Formula	Symmetry	Theory	Remark	Result
InPS3Se	P1	r²SCAN	-	hole mass (harmonic mean over directions) 0.816 m_e
ordered Mg₀.₂Cd₀.₂Zn₀.₆Te	R3m	r²SCAN	-	hole mass (harmonic mean over directions) 0.335 m_e
YInOSe2	P4/nmm	r²SCAN+D3(BJ)-ATM	doubtful	hole mass (harmonic mean over directions) 0.564 m_e
Ba4PI4Br	C2/m	GGA-PBEsol	-	hole mass (harmonic mean over directions) 0.916 m_e; shear modulus (Hill average) 6.77 GPa; Young's modulus (Hill average) 17.62 GPa; highest zone-centre vibration of the computed cell 193.4 cm⁻¹; Poisson's ratio (Hill average) 0.301; longitudinal speed of sound in a polycrystal 2.327 km/s
MgCu2SnTe4	I-4	TASK	-	hole mass (harmonic mean over directions) 0.221 m_e
Cd3Zn3S5Se	P3m1	r²SCAN+D3(BJ)	-	hole mass (harmonic mean over directions) 0.422 m_e
ordered Mg₀.₈Zn₀.₂S	R3m	r²SCAN	-	hole mass (harmonic mean over directions) 0.679 m_e
ThOHI	R-3m	r²SCAN+D4	-	hole mass (harmonic mean over directions) 1.147 m_e
ordered Mg₀.₅Cd₀.₂₅Zn₀.₂₅Te	R3m	MS0	-	hole mass (harmonic mean over directions) 0.322 m_e
KNa2PO4	I-42m	GGA-PBEsol	doubtful	hole mass (harmonic mean over directions) 4.291 m_e
Na₂SrSnCl₆	R3	PBEsol+D3	doubtful: it relaxed to a cell whose proportions differ from the given one's by over 8%	hole mass (harmonic mean over directions) 4.746 m_e; shear modulus (Hill average) 6.56 GPa; Young's modulus (Hill average) 17.95 GPa; elastic constant C11 40.08 GPa; elastic constant C12 25.34 GPa
ZrSn3SSe7	P3m1	r²SCAN+D3(BJ)	-	hole mass (harmonic mean over directions) 0.313 m_e